Calculated properties

a free-standing (101) film of 6 cation layers cut from tetragonal (P42/nmc) ZrO2, indexed on a 3.6 × 3.6 × 5.2 Å cell, bare, doped with 2 Sc for Zr and 1 O vacancy per 45 Å² cell, dopants in the outermost cation layer by one-shot HSE06 on r2SCAN+rVV10 orbitals and geometries (remark: not checked against measurements) -> solution energy of Sc taking up bixbyite Sc2O3 and giving off monoclinic ZrO2 -0.058 eV per Sc